Simulation summary

Task: estimate the HSE06 hybrid DFT result for monoclinic AuO$_{2}$Sr (space group C2/m).
Answer: theoretical minimum direct band gap 2.92 eV and theoretical E$_{g}$^SOC 2.79 eV

Task: estimate the r2SCAN meta-GGA result for WPd8 (space group I4/mmm).
Answer: V/N 14.9 Å3/atom

Q: What does r2SCAN meta-GGA give for half-Heusler FeNbSb?
A: The magnetic moment per atom is 0.00 μ_B/atom.

Q: What does r2SCAN meta-GGA give for orthorhombic AgHgO$_{4}$V (space group Pnma)?
A: The density ρ is 7.05 g/cm3 and the E$_{coh}$ is 4.20 eV atom⁻¹.

Q: What does r2SCAN meta-GGA give for the (010) facet of orthorhombic CsCuSSe$_{2}$Zr (space group Cmcm)?
A: The γ$_{surf}$ is 0.27 J m⁻².

Q: What does DFT (PBEsol) give for cubic C$_{3}$NTi$_{3}$V (space group I4$_{1}$32)?
A: The B$_{0}$ is 292 GPa.

Q: What does r2SCAN meta-GGA give for cubic C$_{4}$TaTi$_{3}$ (space group Pm$\bar{3}$m)?
A: The density ρ is 7.43 g/cm3, the energy relative to the most stable decomposition products is 0 meV per atom, the E$_{coh}$ is 7.52 eV atom⁻¹ and the electronic density of states at the Fermi level N(E$_{F}$) is 0.21 per eV per atom.

Q: What does DFT (PBEsol) give for triclinic FNaO$_{6}$Sr$_{6}$ (space group P1)?
A: The magnetic moment per atom is 0.00 μ_B/atom.

Task: estimate the r2SCAN meta-GGA result for monoclinic NbO$_{4}$Y (space group P2/c).
Answer: static dielectric constant ε$_{0}$ 16.6

Task: estimate the r²SCAN+rVV10 result for cubic AsB$_{4}$P$_{3}$ (space group P$\bar{4}$3m).
Answer: B$_{0}$ 164 GPa

Task: estimate the r2SCAN meta-GGA result for cubic SnZr$_{3}$ (space group Pm$\bar{3}$m).
Answer: enthalpy of formation -0.39 eV atom⁻¹

Task: estimate the r²SCAN+rVV10 result for rhombohedral Cu$_{4}$Hf$_{7}$S$_{16}$ (space group R$\bar{3}$m).
Answer: density ρ 6.09 g/cm3, energy relative to the most stable decomposition products 8 meV per atom and E$_{coh}$ 5.64 eV atom⁻¹

Task: estimate the r2SCAN meta-GGA result for monoclinic Ba$_{2}$Cu$_{2}$HfS$_{5}$ (space group C2/m).
Answer: modulus of rigidity (G) 34 GPa and Young's modulus of elasticity 85 GPa

Task: estimate the r2SCAN meta-GGA result for rhombohedral Ba$_{3}$Be$_{2}$O$_{8}$Sr$_{3}$ (space group R32).
Answer: V/N 16.1 Å3/atom

Q: What does r²SCANh give for monoclinic ClF$_{32}$K$_{15}$N$_{16}$O$_{16}$ (space group Cm)?
A: The V/N is 16.0 Å3/atom.

Q: What does HSE06 hybrid DFT give for hexagonal Dy$_{2}$NaO$_{4}$Rb (space group P6$_{3}$/mmc) (remark: 4f levels left out)?
A: The theoretical minimum direct band gap is 5.49 eV and the theoretical E$_{g}$^SOC is 5.44 eV.